Simulation summary

isolated slab with 3 metal-atom layers built from bulk ferroelectric Pca21 ZrO2 in the (111) orientation, polar axis [001], positive face: F⁻ added, negative face: O → F, 1 each per 46 Å² by LDA on r²SCAN+rVV10 geometries (remark: not checked against measurements) -> surface energy per unit area (mean of both faces, relative to the crystal and free HF and H2O at 0 K) 1.0 J/m2, relative energy (references: monoclinic P21/c bulk, free HF and free H2O, 0 K) 497.0 meV per cation, parent-crystal ΔE vs. bulk monoclinic (P21/c) 40.1 meV per cation, per-pair energy of placing charges on the bare film's surfaces by reaction with HF and elimination of H2O (negative means energetically favourable) -2.863 eV, electron potential energy in vacuum outside the positive polar surface minus that outside the negative one 0.29 eV
a free-standing (100) film of 6 cation layers cut from polar orthorhombic (Pca21) HfO2, polar axis c, with 2 HCl taken up on each face per 25 Å² cell by r²SCAN+rVV10 (remark: not checked against measurements) -> surface energy per unit area (mean of both faces, relative to the crystal and free HCl at 0 K) 0.0 J/m2, total energy referenced to the bulk monoclinic (P21/c) crystal and isolated HCl molecules at T = 0 K 49.6 meV per cation, parent-crystal ΔE vs. bulk monoclinic (P21/c) 44.8 meV per cation, total-energy change on adsorption per HCl added to the pristine slab (negative if stabilizing) -1.552 eV
unsupported (101) nanosheet comprising 2 cationic layers of t-Hf0.5Zr0.5O2 (P42/nmc), indexing cell: 3.6 × 3.6 × 5.2 Å, cation order: alternating Hf/Zr planes, H2O coverage: 4 per 45 Å² cell on each face by LDA on r²SCAN+rVV10 geometries (remark: the same calculation in r2SCAN+rVV10 missed its lab check) -> surface energy per unit area (mean of both faces, relative to the crystal and free H2O at 0 K) -0.7 J/m2, total-energy change on adsorption per H2O added to the pristine slab (negative if stabilizing) -1.449 eV